Formula  Symmetry  Method  Calculated VBM–CBM gap [eV]
Li3AlF6  R3  BEEF-vdW  8.4